Simulation summary

Task: estimate the r2SCAN+rVV10 result for Bi incorporated on the S sublattice in 2H-niobium disulfide (substituted fraction x = 1/16).
Answer: energy of substitution 2.1 eV

Task: estimate the HSE06 result for C₄GaTi₈ (I4/m, #87).
Answer: E_f -0.8 eV per atom

Q: What does BEEF-vdW give for a (110) slab of CuIr (thickness ≈ 8 Å, indexed as {110} in the underlying tetragonal cell, Ag substituted for the outermost Cu)?
A: The work function is 5.2 eV.

Q: What does r2SCAN give for a (010)-oriented ordered Ga₀.₆Al₀.₄P surface (Imm2, #44) (t_film = 9.6 Å)?
A: The surface energy γ is 0.9 J m⁻².

Task: estimate the PBEsol result for Ag incorporated on the Pd sublattice in Be₁₂Pd (I4/mmm, #139) (substituted fraction x = 1/4).
Answer: energy of substitution 2.2 eV

Task: estimate the PBEsol result for a (010)-oriented Ge₂HfO₈Sn surface (Cmmm, #65) (t_film = 9.9 Å).
Answer: electron affinity χ 5.7 eV

Q: What does MACE-MPA-0 (machine-learned potential) give for Co3CuSn6 (P3m1)?
A: The isotropic aggregate V_S is 2.151 km/s and the elastic Debye temperature θ_D is 267.5 K.

Q: What does PBEsol give for a (110)-oriented MgRh₅Ti₄ surface (P4/mmm, #123) (t_film = 8.8 Å)?
A: The surface energy γ is 1.8 J m⁻².